Calculated properties

According to transition-state theory on optB88-vdW//r2SCAN+rVV10 (no better than guessing on published processes), the initial uptake of MoO2Cl2 with no inhibitor on O(0.5 ML, 3-fold hollow, 2×1)/Mo(110) versus a-HfO2 with 6.7 OH/nm² (precursor partial pressure 10 Pa) (remark: r2SCAN+rVV10 missed its lab check on sticking probabilities; first steps on ideal surfaces, not a film's selectivity; one patch of a glass that a learned potential made; the limits are for a further step that takes 1 s or no time; this approach missed its lab check on selectivity; uptake on O-covered Mo may be too high) has a lower limit of log10 of the uptake rate on oxygen-covered molybdenum over that on HfO2 at 550 °C of -4.0 and an upper bound on log10[r(O/Mo)/r(HfO2)] at 550 °C of 0.1.